First-principles data

MnAl2Si (space group P63/mmc), (10-11) face, outermost layer AlSi, subsurface Mn and, on the other side, outermost layer Al, subsurface Al by r2SCAN -> mean surface energy γ 1.56 J/m2, mean tensile surface stress averaged over in-plane directions 1.1 N/m
CuZn2GaTe4 (space group I-42m), (110) surface, ending in Zn2Te2 over CuGaTe2, from the bulk band edges by HSE06 -> E_vac − E_VBM 5.39 eV
PbTi2O6 (space group C2/m), Ti_Pb, Δμ from equilibrium with the host's decomposition products by r2SCAN with HSE06 band edges (remark: further charges may be stable) -> formation energy in the +4 charge state with the Fermi level at the valence band maximum -3.63 eV, formation energy in the +1 charge state with the Fermi level at the valence band maximum 0.29 eV, formation energy in the 0 charge state with the Fermi level at the valence band maximum 1.22 eV, formation energy in the -1 charge state with the Fermi level at the valence band maximum 3.54 eV, formation energy in the -2 charge state with the Fermi level at the valence band maximum 4.91 eV
In3GaO6 (space group R-3), O migration by the vacancy mechanism, charge: -2, path: the easiest by HSE06 on a learned potential's paths (remark: In the semilocal functional, the barrier in all three directions came out 0.08 eV below that of the easiest path, which can't be so. The two calculations differ in their size corrections or in the hops that they took to DFT, and both are that unsure. HSE06's barrier rests on the same search, and may be as unsure) -> activation energy for migration 0.82 eV
YBi(PO4)2 (space group I-4m2), Va_O, lattice site 8i, frac. coords [0.32, 0, 0.1] by r2SCAN with HSE06 band edges (remark: further charges may be stable) -> ZPL (h⁺ capture at q = -1) 5.00 eV, reorganisation energy λ for hole capture by a centre of charge -1 1.36 eV, mean phonon energy ħω for hole capture at q = -1 53 meV, lower bound on the electron–phonon coupling strength (Huang–Rhys S) for hole capture at defect charge -1 25.9, classical nonradiative hole-trapping barrier (defect charge -1 before capture) 2.44 eV, PL band maximum ħω_max for radiative capture of a VBM hole in charge state -1 3.64 eV
Sr4SbAsO (space group I4mm), As_O by HSE06 -> E(3+/2+) - E_VBM 0.07 eV, E_CBM - E(3+/2+) 1.67 eV, E(2+/+) - E_VBM 0.12 eV, E_CBM - E(2+/+) 1.62 eV, E(+/0) - E_VBM 0.56 eV, donor ionization energy (+/0) 1.18 eV
Hf7ZrO16 (space group P-1), Va_O, lattice site 2i, frac. coords [0.24, 0.95, 0.36] by DD-RSH-CAM (remark: further charges may be stable) -> E(2+/+) - E_VBM 4.24 eV, E_CBM - E(2+/+) 2.46 eV, E(+/0) - E_VBM 4.84 eV, donor ionization energy (+/0) 1.87 eV
Ag14Mg2Te9 (space group P-1), Va_Mg by r2SCAN+rVV10 with HSE06 band edges -> acceptor ionization energy (0/-) 0.01 eV, E_CBM - E(0/-) 0.64 eV, E(-/2-) - E_VBM 0.04 eV, E_CBM - E(-/2-) 0.61 eV